Simulation summary

PBE0-D3(BJ)//ωB97X-D3(BJ) run on gas-phase ion-pair formation e⁻ + i-C3F7CN → CF3CFCN⁻ + CF3⁺ + e⁻, parent molecule: heptafluoroisobutyronitrile (remark: not checked against measurements) finished: thermochemical reaction threshold ΔE(0 K) = 9.70 eV
PBE0-D3(BJ)//ωB97X-D3(BJ) run on gas-phase dissociative electron attachment e⁻ + Si(OH)2(OEt) → Si(OH)(OEt) + OH⁻ (remark: not checked against measurements) finished: thermochemical reaction threshold ΔE(0 K) = 1.85 eV
PBE0-D3(BJ)//ωB97X-D3(BJ) run on gas-phase ion-pair formation e⁻ + GaMeEt → GaMe⁺ + C2H5⁻ + e⁻ (remark: not checked against measurements) finished: thermochemical reaction threshold ΔE(0 K) = 9.34 eV
ωB97M-V//ωB97X-D3(BJ) run on the gas-phase dissociative ionization e⁻ + RuCl(CO)3 → Ru(CO)3⁺ + Cl + 2 e⁻ (remark: not checked against measurements) finished: thermochemical reaction threshold ΔE(0 K) = 10.83 eV